[Ba(H₂O)₉]²⁺(aq), capped square antiprismatic, singlet
functional: ωB97M-V/SMD//B3LYP-D4 with no outer waters
HOMO energy: -11.828 eV
LUMO energy (may be a diffuse state): 0.203 eV
continuum solvation energy: -790.1 kJ/mol
dipole moment (about the center of mass): 4.90 D

aqueous [TiBr(OH)3(H2O)2], distorted octahedral, singlet
functional: ωB97M-V/SMD//B3LYP-D4 with no outer waters
HOMO energy: -9.522 eV
LUMO energy (may be a diffuse state): 0.365 eV
continuum solvation energy: -146.0 kJ/mol
dipole moment: 12.03 D